Computed values

| Compound | Space group | Theory | Remark | Calculated energy difference ΔEg between the smallest direct and fundamental band gaps in TASK [eV] |
|---|---|---|---|---|
| Al₂MgSiN₄ | I4̄2m | TASK | - | 0.24 |
| TiZn₂ON₂ | Cmc2₁ | TASK | - | 0.00 |
| La₄Ge₃ | I4̄3d | TASK | - | 0.00 |
| roquesite (InCuS₂) | - | TASK | - | 0.00 |
| HfGeTe3 | Pnma | TASK | - | 0.00 |
| wolframite-type WMgO₄ | P2/c | TASK | - | 0.07 |
| Be₂ZnSe₃ | Cc | TASK | - | 0.28 |
| Mg₅BaAs₄ | P3̄m1 | TASK | - | 0.72 |
| VCa₃N₃ | Cmcm | TASK | - | 0.12 |
| Ag8GeS6 | Pna21 | TASK | - | 0.00 |
| Li2CdGeO4 | Pmn21 | TASK | - | 0.16 |
| TiTbO₃F | C2/m | TASK | 4f levels left out | 0.12 |